| crystal | symmetry | functional | average volume per atom [Å³ per atom] |
|---|---|---|---|
| Bi1 Pt1 S1 | P2_13 | DFT-PBEsol | 20.7 |
| K2 Li2 Se1 Te1 | P4mm | DFT-PBEsol | 26.5 |